Within transition-state theory on HSE06-D3(BJ)//r2SCAN+rVV10, the reaction Ru(tmm)(CO)3 → Ru(tmm)(CO)2* + CO (Ru(tmm)(CO)3 = tricarbonyl(trimethylenemethane)ruthenium) at a full inhibitor layer of 3-hexyne (bound by hexyne + H* → C6H11*; 3.0 per nm²) on hydroxylated monoclinic ZrO2(-111), with 4.5 bridging OH per nm² (1.33 nm² cell, gas at 10 Pa) (remark: not checked against measurements; from a constrained structure, not a true saddle; with estimated vibrations) is found to have an Arrhenius activation energy for reaction from the adsorbed state (250 °C) of 4.35 eV, a base-10 logarithm of the unimolecular rate constant from the adsorbed state in s⁻¹ at 250 °C of -29.0 and a log10 γ (γ = reaction probability per collision) at 250 °C of -43.5.
Within transition-state theory on HSE06-D3(BJ)//r2SCAN+rVV10, the reaction O-H* + Ru(tmm)(CO)3 → O-Ru(CO)3(tmm·H)* (Ru(tmm)(CO)3 = tricarbonyl(trimethylenemethane)ruthenium) at a full inhibitor layer of butyl(dimethylamino)dimethylsilane (bound by SiMe2(nBu)(NMe2) + H* → SiC6H15* + C2H7N; 2.1 per nm²) on a-SiO₂ with a surface OH coverage of 4.1 per nm² (1.45 nm² cell, gas at 10 Pa) (remark: not checked against measurements; from a constrained structure, not a true saddle; one patch of a glass that a learned potential made; the slab has a lower form; with estimated vibrations) is found to have an Arrhenius activation energy for reaction from the adsorbed state (250 °C) of 1.46 eV, a base-10 logarithm of the unimolecular rate constant from the adsorbed state in s⁻¹ at 250 °C of -2.2, a lg(k_rev/s⁻¹), T = 250 °C of 5.9 and a log₁₀ of the forward reaction rate per surface site (s⁻¹) at 250 °C, back reaction ignored of -12.3.
Within transition-state theory on HSE06-D3(BJ)//r2SCAN+rVV10, the reaction Cl* + GeH4 → H* + GeH3Cl on Si(100)-(2×1):Cl with one Cl per dimer atom (1.18 nm² cell, gas at 10 Pa) (remark: r2SCAN+rVV10 missed its lab check on sticking probabilities) is found to have an Arrhenius activation energy for reaction from the adsorbed state (250 °C) of 1.58 eV, a base-10 logarithm of the unimolecular rate constant from the adsorbed state in s⁻¹ at 250 °C of -4.2, a lg(k_rev/s⁻¹), T = 250 °C of 1.3 and a log10 γ (γ = reaction probability per collision) at 250 °C of -16.8.
Within transition-state theory on HSE06-D3(BJ)//r2SCAN+rVV10, the reaction N-H* + Hf(NMe2)4 → N-Hf(NMe2)3* + HNMe2 (Hf(NMe2)4 = tetrakis(dimethylamido)hafnium) at a full inhibitor layer of butylamine (bound by BuNH2 → C4H11N*; 1.7 per nm²), less one molecule per cell, on amorphous Si₃N₄, surface groups: 4.3 NH₂/nm² + 4.3 NH/nm² (1.16 nm² cell, gas at 10 Pa) (remark: not checked against measurements; its edge-sharing tetrahedra may be unusually reactive; one patch of a glass that a learned potential made; the slab has a lower form; with estimated vibrations) is found to have an Arrhenius activation energy for reaction from the adsorbed state (250 °C) of 0.37 eV, a base-10 logarithm of the unimolecular rate constant from the adsorbed state in s⁻¹ at 250 °C of 9.5 and a log10 γ (γ = reaction probability per collision) at 250 °C of -0.3.
The reaction Mo(CO)6 → Mo(CO)5* + CO* at a full inhibitor layer of ethanethiol (bound by EtSH → C2H5S* + ½ H2; 6.1 per nm²), less one molecule per cell, on clean W(110) surface (1.48 nm² cell, gas at 10 Pa) was studied in transition-state theory on rev-vdW-DF2//r2SCAN+rVV10 (remark: not checked against measurements; from a constrained structure, not a true saddle; the inhibitors move aside, over an unknown barrier; the top may be a constrained point on the way into the layer; with estimated vibrations), where its Arrhenius activation energy for reaction from the adsorbed state (250 °C) equals 0.28 eV, its base-10 logarithm of the unimolecular rate constant from the adsorbed state in s⁻¹ at 250 °C equals 9.4 and its log10 γ (γ = reaction probability per collision) at 250 °C equals -6.0.
The reaction O-H* + Hf(NMe2)4 → O-Hf(NMe2)3* + HNMe2 (Hf(NMe2)4 = tetrakis(dimethylamido)hafnium) at a full inhibitor layer of acetylacetone (enol) (bound by Hacac + OH* → C5H7O2* + H2O; 3.1 per nm²) on a-Ta₂O₅ with a surface OH coverage of 4.7 per nm² (1.27 nm² cell, gas at 10 Pa) was studied in transition-state theory on HSE06-D3(BJ)//r2SCAN+rVV10 (remark: not checked against measurements; from a constrained structure, not a true saddle; one patch of a glass that a learned potential made; the slab has a lower form; with estimated vibrations), where its Arrhenius activation energy for reaction from the adsorbed state (250 °C) equals 0.74 eV, its base-10 logarithm of the unimolecular rate constant from the adsorbed state in s⁻¹ at 250 °C equals 1.3, its lg(k_rev/s⁻¹), T = 250 °C equals 5.2 and its log10 γ (γ = reaction probability per collision) at 250 °C equals -10.3.
The reaction Ru(EtCp)(NC4H4) → C11H12NRu* + H* (by C-H scission; Ru(EtCp)(NC4H4) = (ethylcyclopentadienyl)(pyrrolyl)ruthenium) on clean Co(0001) surface (0.84 nm² cell, gas at 10 Pa) was studied in transition-state theory on optB88-vdW//r2SCAN+rVV10 (remark: r2SCAN+rVV10 missed its lab check on sticking probabilities; a higher saddle may lie on the way; crowded by its periodic images; the adsorbed molecule has a nearly broken bond; with estimated vibrations), where its Arrhenius activation energy for reaction from the adsorbed state (250 °C) equals 1.36 eV and its base-10 logarithm of the unimolecular rate constant from the adsorbed state in s⁻¹ at 250 °C equals 0.7.
The reaction [CHO2]* + Mo(CO)6 → [CHO2]Mo(CO)5* + CO at a full inhibitor layer of HCOOH (bound by HCOOH → CHO2* + ½ H2; 7.2 per nm²) on clean Mo(110) surface (1.54 nm² cell, gas at 10 Pa) was studied in transition-state theory on rev-vdW-DF2//r2SCAN+rVV10 (remark: not checked against measurements; with estimated vibrations), where its Arrhenius activation energy for reaction from the adsorbed state (250 °C) equals 1.52 eV, its base-10 logarithm of the unimolecular rate constant from the adsorbed state in s⁻¹ at 250 °C equals -5.7, its lg(k_rev/s⁻¹), T = 250 °C equals 7.8 and its log10 γ (γ = reaction probability per collision) at 250 °C equals -20.3.
The reaction O-H* + Hf(OtBu)4 → O-Hf(OtBu)3* + tBuOH (Hf(OtBu)4 = tetrakis(tert-butoxo)hafnium) at a full inhibitor layer of (dimethylamino)trimethylsilane (bound by SiMe3(NMe2) + H* → SiC3H9* + C2H7N; 2.5 per nm²), less one molecule per cell, on a-HfO₂ with a surface OH coverage of 6.7 per nm² (1.19 nm² cell, gas at 10 Pa) was studied in transition-state theory on HSE06-D3(BJ)//r2SCAN+rVV10 (remark: not checked against measurements; crowded by its periodic images; one patch of a glass that a learned potential made; with estimated vibrations), where its Arrhenius activation energy for reaction from the adsorbed state (250 °C) equals 1.54 eV and its base-10 logarithm of the unimolecular rate constant from the adsorbed state in s⁻¹ at 250 °C equals -4.9.
Within transition-state theory on ωB97M-V//r2SCAN+rVV10, the reaction OH* + HCOOH → O2CH* + H2O on amorphous Al2O3 with 7.2 OH per nm² (1.11 nm² cell, gas at 10 Pa) (remark: r2SCAN+rVV10 missed its lab check on sticking probabilities; includes a surface proton's move; one patch of a glass that a learned potential made; the slab has a lower form; with estimated vibrations) is found to have an Arrhenius activation energy for reaction from the adsorbed state (250 °C) of 0.16 eV and a base-10 logarithm of the unimolecular rate constant from the adsorbed state in s⁻¹ at 250 °C of 11.6.
Within transition-state theory on r2SCAN+rVV10, the reaction MoOF4 → MoF4* + O* on clean Pt(111) surface (1.07 nm² cell, gas at 10 Pa) (remark: this method missed its lab check on sticking probabilities; its electronic state is in doubt; with estimated vibrations) is found to have an Arrhenius activation energy for reaction from the adsorbed state (250 °C) of 1.12 eV, a log10 of the frequency factor for reaction of the adsorbed molecule in s⁻¹ at 250 °C of 12.1, a base-10 logarithm of the unimolecular rate constant from the adsorbed state in s⁻¹ at 250 °C of 1.3, a lg(k_rev/s⁻¹), T = 250 °C of 6.0 and a log₁₀ of the forward reaction rate per surface site (s⁻¹) at 250 °C, back reaction ignored of -5.0.
Within transition-state theory on r2SCAN+rVV10, the reaction RuCpEt(CO)2 → C9H9O2Ru* + H* (by C-H scission; RuCpEt(CO)2 = dicarbonyl(cyclopentadienyl)(ethyl)ruthenium) at a full inhibitor layer of acetylacetone (enol) (bound by Hacac → C5H7O2* + ½ H2; 2.5 per nm²) on bare Ru(0001) (1.57 nm² cell, gas at 10 Pa) (remark: not checked against measurements; the inhibitors move aside, over an unknown barrier; with estimated vibrations) is found to have an Arrhenius activation energy for reaction from the adsorbed state (250 °C) of 1.24 eV, a log10 of the frequency factor for reaction of the adsorbed molecule in s⁻¹ at 250 °C of 11.0, a base-10 logarithm of the unimolecular rate constant from the adsorbed state in s⁻¹ at 250 °C of -0.9, a lg(k_rev/s⁻¹), T = 250 °C of 6.0 and a log10 γ (γ = reaction probability per collision) at 250 °C of -12.1.